Calculated properties

r2SCAN run on CsKH2F4 [I422, #97] finished: hole effective mass (harmonic mean over directions) = 3.161 m0
PBE+D3(BJ) run on AlGaTeSe [P3m1] finished: hole effective mass (harmonic mean over directions) = 0.225 m0, Voigt–Reuss–Hill shear modulus = 17.52 GPa, Hill-averaged Young's modulus = 43.69 GPa, ω_max(Γ) of the simulation cell = 403.9 1/cm, Ga2TeSe–Al2TeSe mixing energy (P-6m2 endmembers as reference) = -8.642 meV atom⁻¹